First-principles data

Formula	Space group	Functional	Result
VGaAsO	P4/nmm	DFT (r2SCAN)	Fermi-level DOS projected onto V 3d orbitals (per eV per V atom) 0.56; Fermi-level DOS projected onto Ga 4s orbitals (per eV per Ga atom) 0.10; Fermi-level DOS projected onto Ga 4p orbitals (per eV per Ga atom) 0.098; Fermi-level DOS projected onto As 4s orbitals (per eV per As atom) 0.033; Fermi-level DOS projected onto As 4p orbitals (per eV per As atom) 0.044; Fermi-level DOS projected onto O 2p orbitals (per eV per O atom) 0.061
BaCa3Se4	P63/mmc	r²SCAN+rVV10	B/G ratio 1.57; v_l 4.64 km s⁻¹; shear-wave speed c_s 2.72 km s⁻¹; mean sound velocity v_m 3.02 km s⁻¹; Debye temperature T_D 296 K; lower limit of lattice thermal conductivity 0.61 W/m-K
TiCo3H	Pm-3m	DFT (r2SCAN)	Ti 3d electron count per atom (filled states) 2.9; band center ε_3d − E_F of occupied Ti states -2.47 eV; Co 3d electron count per atom (filled states) 7.9; band center ε_3d − E_F of occupied Co states -2.06 eV; H 1s electron count per atom (filled states) 1.2; band center ε_1s − E_F of occupied H states -8.58 eV
Cs2LiCuF6	P-3m1	r²SCAN shifted to the HSE06 gap	refractive index in the long-wavelength limit 1.57; high-frequency dielectric constant ε_∞ 2.45; refractive index at a wavelength of 589 nm 1.59; birefringence Δn at long wavelengths 0.027; birefringence (λ = 589 nm) 0.033; constringence 29
Ti3Nb2B6	Cmmm	DFT (r2SCAN)	real dielectric function ε_1(633 nm) 3.3; absorptive part ε_2 of the complex permittivity for 633 nm light 22
SrZn2In2	I4/mmm	DFT (r2SCAN)	worst-axis ρ_0λ 14.3 ×10⁻¹⁶ Ω m²
Ba2MgAg4Sn3	P-4m2	DFT (r2SCAN)	bulk modulus B_0 52 GPa
BiTiS2	R-3m	DFT (r2SCAN)	plasma energy 5.18 eV; v_F,rms 6.32 ×10⁵ m/s; figure of merit ρ_0λ 13.0 ×10⁻¹⁶ Ω m²; ħω_p,min 4.09 eV; maximum plasma frequency 5.65 eV; product of resistivity and electron mean free path along the most favourable axis 11.5 ×10⁻¹⁶ Ω m²